Calculated properties

MoCp(NO) adsorbed on Mo(110)
functional: optB88-vdW//rev-vdW-DF2
remark: the same calculation in rev-vdW-DF2 missed its lab check
formation energy with Mo(s), CH4(g), NH3(g), H2O(g) and H2(g) as reference species: 4.77 eV

Al/Ni-terminated NiAl(110) with adsorbed CCCC
functional: optB88-vdW//rev-vdW-DF2
remark: the same calculation in rev-vdW-DF2 missed its lab check
formation energy relative to CH4(g) and H2(g): 8.06 eV